First-principles data

We ran HSE on the complex formed by Zn-site Mg and a vacancy on the Zn sublattice in wurtzite ZnO (P6₃mc) (charge +1, spin 3/2, about Cs symmetry, nucleus: Zn with 4 O at 1.94 to 2.00 Å, 2.0 Å from the atom with the most spin, mean of 2 alike, the lower in isotropic coupling's size of 2 such) and found that its zinc-67 nuclear quadrupole coupling constant (NQCC) is 16.8 MHz, its η_Q is 0.31, its site spin magnetisation (Voronoi-cell integration) is 0.005 electrons, its N_s↑ − N_s↓ in the atom's PAW sphere is -0.005 electrons, its site-projected net spin of p character (PAW sphere) is -0.006 electrons and its d-orbital spin population in the atom's PAW sphere is 0.016 electrons.